Simulation summary

Task: estimate the r²SCAN result for a neutral Au vacancy (11-fold site) in Au4Ag7 (space group P-6m2) (33-atom cell).
Answer: mean outward shift of the defect site's first shell of neighbours -0.080 Å and largest shift of a host atom 0.115 Å

Q: What does PBEsol give for IrRhZnSi (space group F-43m)?
A: The lowest optical phonon at the zone centre (negative if imaginary) is 162.5 cm⁻¹.

Task: estimate the v2-sregTM result for the (10-10) surface of Rh2Pt7 (space group P-31m) (16.5 Å film).
Answer: density of states within about 0.2 eV of the Fermi level 1.867 states/eV per atom

Q: What does r²SCAN give for the neutral H_i defect in Ta4FeCo (space group I422) (relative to the pure elements, supercell of 24 atoms)?
A: The formation energy is -0.25 eV.

Task: estimate the HISS result for the Sr_La defect in La2CuAl6Si4 (space group R-3m) (1-in-8 replacement).
Answer: density of states within about 0.4 eV of the Fermi level 0.207 states/eV per atom

Q: What does LAK give for SnGe6Si (space group R3)?
A: The density of states within about 0.4 eV of the Fermi level is 0.086 states/eV per atom.

Q: What does PBEsol give for a (110)-oriented RuNi4Al5 surface (space group P4/mmm) (4.1-Å-thick slab)?
A: The surface energy is 2.01 J/m².

Task: estimate the PET-OMat-S (machine-learned potential) result for ScInW2O8 (space group P-3m1).
Answer: elastic constant C44 11.10 GPa and Poisson's ratio (Hill average) 0.283

Q: What does r2SCAN+D3(BJ)+SOC give for the C_Se defect (site 1 of 3) in hafnium triselenide (HfSe3) (space group P21/m) (1-in-24 replacement) (remark: doubtful: it includes the strain energy of another functional's geometry)?
A: The substitution energy is 3.76 eV.

Q: What does HSE06 give for a (100)-oriented ScHfIr2 surface (space group I4/mmm) (4.4-Å-thick slab) (remark: doubtful: it includes the strain energy of another functional's geometry)?
A: The surface energy is 1.94 J/m².

Task: estimate the r²SCAN result for a (100)-oriented RuWO5 surface (space group Pmma) (7.7-Å-thick slab).
Answer: work function 4.57 eV

Task: estimate the OFR2 result for the P_Te defect (site 2 of 2) in Ag2Ga2SeTe3 (space group C2) (1-in-12 replacement) (remark: doubtful: it includes the strain energy of another functional's geometry).
Answer: substitution energy 0.85 eV

Q: What does PBEsol give for the (110) surface of TiMn2Al (space group Fm-3m) (8.3 Å film) (remark: doubtful)?
A: The density of states within about 0.2 eV of the Fermi level is 0.945 states/eV per atom, the spin polarisation near the Fermi level is -38.99 % and the largest spin moment on one atom is 2.459 μB.

Task: estimate the HSE06 result for the In_Mn defect (12-fold site) in ε-tetramanganese nitride (1-in-32 replacement).
Answer: density of states within about 0.4 eV of the Fermi level 0.448 states/eV per atom, spin polarisation near the Fermi level -76.51 %, net spin moment of the cell 118.5 μB and largest spin moment on one atom 4.243 μB

Q: What does PET-OMAD-S (machine-learned potential) give for RuCuAl4 (space group P4/mmm) (remark: without LO-TO splitting)?
A: The highest zone-center phonon frequency is 315 cm⁻¹.

Task: estimate the MACE-MPA-0 (machine-learned potential) result for a (010)-oriented MgAuAg3 surface (space group Cmcm) (10.4-Å-thick slab).
Answer: surface energy 0.83 J/m²

Task: estimate the PBEsol result for Rb2SrZn2Se2S2 (space group Cm).
Answer: mean electron effective mass 0.24 electron masses

Task: estimate the rVV10 result for an ultrathin sheet of copper(III) fluoride (CuF3) (space group C2/m) (2 ML).
Answer: largest spin moment on one atom 1.099 μB

Task: estimate the r2SCAN+rVV10 result for AgCuGa4 (space group P4/mmm) (remark: doubtful: it includes the strain energy of another functional's geometry).
Answer: formation energy -0.01 eV per atom

Task: estimate the PBEsol result for the neutral Ir_Cr defect in CrIrPt2 (space group P4/mmm) (relative to the pure elements, supercell of 32 atoms).
Answer: formation energy 1.58 eV

Q: What does HSE12s give for a (100)-oriented Mn2CoAl2B2 surface (space group Cmmm) (4.3-Å-thick slab)?
A: The net magnetic moment is 1.21 μB per atom.

Q: What does PBEsol give for the (001) surface of CoNi2Se4 (space group C2/m) (10.6 Å film)?
A: The surface energy is 1.08 J/m².

Q: What does r2SCAN+D3(BJ)+SOC give for a (010)-oriented Ti4TaRu surface (space group C2/m) (8.9-Å-thick slab)?
A: The density of states within about 0.2 eV of the Fermi level is 1.190 states/eV per atom.

Task: estimate the PBEsol result for the neutral Zn_Ge defect in ZnSnGe2O7 (space group C2) (relative to the pure elements, supercell of 33 atoms).
Answer: formation energy 4.79 eV